Simulation summary

compound  space group  system  theory  remark  result
amorphous In-Ga-Zn oxide (In:Ga:Zn = 2:3:1)  -  O atom (of a hydroxyl; neighbours Ga at 1.89 Å (which has 4 O), Ga at 1.92 Å (5 O); H at 0.972 Å; 0.97 Å from the defect) at interstitial H (charge -1; as a hydroxyl; nearest metals Ga at 2.6 Å, Ga at 2.6 Å, Ga at 2.8 Å, Ga at 3.4 Å and Zn at 3.4 Å)  r2SCAN  such values missed their lab check; a learned potential made the glass; it may ionize in a larger cell; metals trap two of the electrons, and in HSE06 such forms are almost never as stable as charge +1  quadrupole coupling C_Q of ¹⁷O 8.14 MHz; field-gradient asymmetry η 0.52
Mo(N(CH3)2)4 adsorbed on Mo(321) precovered with 16.2 B per nm²  -  1.67 nm² cell  optB88-vdW//rev-vdW-DF2  the same calculation in rev-vdW-DF2 missed its lab check on clean surfaces; includes a transfer of charge that depends on the cell, and is probably overstated; an adsorbed state may be short-lived; the clean surface was searched harder than the layer; it binds differently on the clean surface  change in adsorption energy from the clean surface (positive if weaker) 2.56 eV
wurtzite BeO  P63mc  Na on Be's site  HSE06  a lower state may be missing; the host's gap may be too narrow; not checked against measurements  transition level above valence band (+1/0) 0.64 eV; transition level below conduction band (+1/0) 8.92 eV; transition level above valence band (0/-1) 1.10 eV; transition level below conduction band (0/-1) 8.47 eV
the aqueous cleavage of the Si-O bond of Si(OH)3-OHf(OH)3 (a cluster model of a silicate of Hf) by F⁻  -  3 further explicit waters, etchant at 1 mol/L, associative path  ωB97M-V/C-PCM//B3LYP-D4  this method missed its lab check; includes the metal's uptake of water; the metal may hold too few waters; forms with a further bridge, which can be much lower, were left out  Gibbs energy of the first transition state relative to the separated reactants (Si-F forms, 25 °C) -40.5 kJ/mol; Gibbs energy of the first intermediate relative to the separated reactants (adduct, 25 °C) -46.1 kJ/mol; Gibbs energy of the second transition state relative to the separated reactants (2 H transfers, 25 °C) -15.4 kJ/mol; Gibbs energy of the second intermediate relative to the separated reactants (adduct, 25 °C) -50.8 kJ/mol; Gibbs energy of the third transition state relative to the separated reactants (Si-O breaks, 25 °C) -30.4 kJ/mol
magnesium monoxide  -  (Ti$_{\mathrm{Mg}}$–V$_{\mathrm{Mg}}$) defect complex, charge +2, spin 1, about C2v symmetry, nucleus: Ti with 6 O at 1.88 to 2.10 Å, part of the defect, 4.58 Å from the atom with the most spin  r2SCAN on HSE06 geometries  transition-metal guests' couplings missed their lab check; HSE06, which gave the structure, may spread the hole too far; in a test radical the isotropic part was over 25% off the all-electron value  isotropic ⁴⁷Ti hyperfine coupling a -0.01 MHz; axial ⁴⁷Ti hyperfine coupling b (A∥ = a + 2b) -0.03 MHz
Si$_{0.5}$Ge$_{0.5}$(100)(2×1) with two H per dimer (one on each atom)  -  etch step (*Ge)(*Si)(*SiH)Ge(OH) + H2O(g) + H2O(g) → (*Ge)(*SiH)Ge(OH)2 + *SiH + H2O(g) (H2O breaking the Ge-Si back bond, with a second H2O as the proton's relay), Ge bound before reaction to one O (1.81 Å), two Si (2.40 and 2.48 Å) and another Ge (2.45 Å), of which the 2.40 Å bond breaks, 1.22 nm² in-plane cell  transition-state theory on HSE06-D3(BJ)//r2SCAN+rVV10  r2SCAN+rVV10 missed its lab check on barriers; one random arrangement of the alloy  log10 of the rate constant of crossing the barrier in s⁻¹ (from the adsorbed state, 25 °C) -22.4; log10 of the rate constant of crossing the barrier in s⁻¹ (from the adsorbed state, 250 °C) -8.0; log10 of the rate constant of crossing the barrier in s⁻¹ (from the adsorbed state, 600 °C) -0.3
Al$_{2}$O$_{3}$/GaN(0001) with N_O near the interface  -  depth 4.7 Å in a-Al$_{2}$O$_{3}$ from interface 1 with the Ga face (0001) of GaN, site with 3 Al neighbours  HSE06  one site in one model  net spin moment (charge state 0) 1 μB; length of the N atom's shortest bond, to Al (charge state 0) 1.842 Å; intrinsic atomic orbital (IAO) charge of the N atom (charge state 0) -0.77 e; largest Hirshfeld spin of one atom, on N (charge state 0) 0.74 μB
reaction Cu(hfac)2* → Cu(hfac)* + hfac* on Al-terminated θ-CuAl2(001) precovered with 1.6 CH3CH(CH2)CH3 per nm²  -  1.83 nm² cell, hfac: hexafluoroacetylacetonate  rev-vdW-DF2  the layer has a lower arrangement that the search missed; the saddle has no imaginary mode on a rigid slab; the surface itself rearranges  Cu-O distance in the transition state (breaking bond) 2.74 Å; net Bader charge on the adsorbate in the transition state -5.32 e; zero-point correction to the forward barrier -0.01 eV
bixbyite diindium trioxide  -  (Sn$_{\mathrm{In}}$–Zn$_{\mathrm{In}}$) defect complex, charge +1, spin 1/2, on the In site with 6 O at a mean 2.19 Å and the In site with 6 O at a mean 2.19 Å, about C1 symmetry, nucleus: Sn with 6 O at 2.06 to 2.14 Å, part of the defect, 5.67 Å from the atom with the most spin  HSE06  a lower, rearranged state exists; the isotropic part lacks core polarization  principal ¹¹⁹Sn hyperfine value (smallest in size) 1.31 MHz; principal ¹¹⁹Sn hyperfine value (middle in size) 1.73 MHz; principal ¹¹⁹Sn hyperfine value (largest in size) 1.79 MHz
clean wurtzite ZnO(10$\bar{1}$0)  -  C atom (bonded to H and 2 O, and to O of the surface) of intact adsorbed HCOOH, adsorbed at a surface density of 0.75 × 10¹⁴ per cm²  HSE06 ΔSCF on r2SCAN+rVV10 geometries  not checked against measurements; at best metastable, as a reacted form is lower  core-level C 1s binding-energy shift (relative to C bonded to H and 2 O in gaseous HCOOH) -1.84 eV
platinum dialuminide  Fm$\bar{3}$m  freestanding 1.14-nm-diameter nanowire oriented along the [110] direction, 25 atoms/cell, cell formula Al$_{16}$Pt$_{9}$, 300 K, I ∥ wire axis  PBEsol on rescaled r2SCAN geometries  not checked against measurements  ballistic conductance 8.44 G₀; ballistic conductance per cross-sectional area 0.639 ×10¹⁵ S/m²; ratio to the bulk's ballistic conductance per area 0.718; ratio to the bulk's conductivity (at the same constant relaxation time) 0.430
monoclinic hafnium(IV) oxide  -  (Nb$_{\mathrm{Hf}}$–V$_{\mathrm{O}}$) defect complex, charge 0, spin 1/2, on the O site with 4 Hf at a mean 2.20 Å, about C1 symmetry, nucleus: Hf with 7 O at 2.04 to 2.24 Å, 3.56 Å from the atom with the most spin  DD-PBE0 on HSE06 geometries  hardly checked against measurements for such a metal; the isotropic part lacks core polarization  isotropic ¹⁷⁷Hf hyperfine coupling a 9.29 MHz; axial ¹⁷⁷Hf hyperfine coupling b (A∥ = a + 2b) 0.38 MHz